Simulation summary

At the SevenNet-0 (machine-learned potential) level, B19 WIr (space group Pmma) (-1.5% biaxial strain in the (010) plane) (remark: without LO-TO splitting) shows a highest zone-center phonon of 165 cm⁻¹.
According to GAM, CsN2P (space group Fd-3m) (remark: without LO-TO splitting) has a highest zone-center phonon of 1125 cm⁻¹.
At the PET-OMat-S (machine-learned potential) level, chalcopyrite CdGeP2 (space group I-42d) (+0.5% biaxial strain parallel to (001)) (remark: without LO-TO splitting) shows a highest zone-center phonon of 363 cm⁻¹.
At the DFT-LDA level, N2OTi2 (space group I4/mmm) (remark: without LO-TO splitting) shows a highest zone-center phonon of 792 cm⁻¹.
At the GGA-PBEsol level, AgMoPt2 (space group P4/mmm) (remark: without LO-TO splitting) shows a highest zone-center phonon of 237 cm⁻¹.
At the r²SCAN level, CdZn3W4O16 (space group P2) (remark: without LO-TO splitting) shows a highest zone-center phonon of 901 cm⁻¹.
According to PET-OMat-S (machine-learned potential), IrMo2Si3 (space group P4/mmm) (+3% biaxial strain parallel to (110)) (remark: without LO-TO splitting) has a highest zone-center phonon of 326 cm⁻¹.
At the PET-OMat-S (machine-learned potential) level, Ta2Hf2MoP5 (space group P-6m2) (remark: without LO-TO splitting) shows a highest zone-center phonon of 403 cm⁻¹.
At the r²SCAN level, NbMoSi4 (space group C2/m) (at 3 GPa) (remark: without LO-TO splitting) shows a highest zone-center phonon of 402 cm⁻¹.
According to GGA-PBEsol, Mn6SSe2Te3 (space group Pm) (remark: not the ground state; without LO-TO splitting) has a highest zone-center phonon of 285 cm⁻¹.
At the PET-MAD-S 1.6 (machine-learned potential) level, AsHg2P2Pb2Sb (space group C2) (lattice parameters set to Cd2Pb2AsP2Sb values) (remark: without LO-TO splitting) shows a highest zone-center phonon of 270 cm⁻¹.
At the HSE level, CGe4SiSn2 (space group Fmm2) (+1.6% uniaxial strain parallel to [001]) (remark: without LO-TO splitting) shows a highest zone-center phonon of 569 cm⁻¹.